Calculated properties

At the PBEsol level, a (110) slab of BeCo in No. 221 (7.3 Å film) shows a specific surface energy of 3.07 J/m^2. At the LDA level, a (001) slab of MnP-type nickel germanide (5.7 Å film) (remark: doubtful: it includes the strain energy of another functional's geometry) shows a specific surface energy of 1.67 J/m^2. At the PBE level, the (100) surface of HfO2 in Pca21 (13.2 Å film) shows a specific surface energy of 1.14 J/m^2. According to PBEsol, a (001) slab of monoclinic GaAlO3 (5.6 Å film) has a specific surface energy of 0.92 J/m^2. At the SevenNet-0 (machine-learned potential) level, a (100) slab of palladium monosilicide (PdSi) in No. 129 (13.6 Å film) shows a specific surface energy of 0.78 J/m^2. According to LDA, a (010) slab of CrWB2 in No. 38 (9.1 Å film) (remark: doubtful) has a specific surface energy of 4.39 J/m^2. According to MS2, a (010) slab of InGaAlP3 in No. 8 (4.0 Å film) (remark: doubtful: it includes the strain energy of another functional's geometry) has a specific surface energy of 0.69 J/m^2. According to WC, a (010) slab of Ta2Nb3N5 in No. 38 (22.2 Å film) (remark: doubtful: it includes the strain energy of another functional's geometry) has a specific surface energy of 3.53 J/m^2.